First-principles data

wurtzite GaN (P63mc), Ga on N's site, charge -1, spin 1/2, about Cs symmetry by HSE06 → net spin on all the Ga atoms 0.68 electrons, net spin on all the N atoms 0.33 electrons
clean (111) surface of copper in comparison with amorphous InGaZnO4 bearing 6.9 OH per square nanometer, initial uptake of HfCl4 after the inhibitor (dimethylamino)trimethylsilane (100 Pa; a full layer wherever it stays), 10 Pa precursor partial pressure by transition-state theory on r²SCAN+rVV10 (no better than guessing on published processes) (remark: this method missed its lab check on sticking probabilities; first steps on ideal surfaces, not a film's selectivity; one patch of a glass that a learned potential made; the limits are for a further step that takes 1 s or no time; the slab has a lower form; this approach missed its lab check on selectivity) → lower limit of log10 of the uptake rate on Cu(111) over that on InGaZnO4 (150 °C) 15.8, lower limit of log10 of the uptake rate on Cu(111) over that on InGaZnO4 (250 °C) 10.8, lower limit of log10 of the uptake rate on Cu(111) over that on InGaZnO4 (350 °C) 7.5, upper limit of log10 of the uptake rate on Cu(111) over that on InGaZnO4 (150 °C) 24.2, upper limit of log10 of the uptake rate on Cu(111) over that on InGaZnO4 (250 °C) 20.7, upper limit of log10 of the uptake rate on Cu(111) over that on InGaZnO4 (350 °C) 18.3
(NH2 + H)/AlN(10-10) at full coverage (one NH2 atop each surface Al, one H atop each surface N), band of the N-H stretch of hydrogen-bonded NH bonded to Al and Hf (one mode per cell) at the reacting site after the step N-H* + HfCl4 → N-HfCl3* + HCl, computational cell 0.9 nm² in area by r²SCAN+rVV10 (remark: the product may have lower forms) → mean length of the stretching bonds 1.033 Å, hydrogen-bond length from H to N 2.04 Å
gas-phase dissociative ionization e⁻ + TMDSO → (CH3)2SiHOSiH(CH2)CH3⁺ (rearranged) + H + 2 e⁻, parent molecule: 1,1,3,3-tetramethyldisiloxane by ωB97M-V//ωB97X-D3(BJ) (remark: not checked against measurements) → thermochemical threshold energy at 0 K 9.75 eV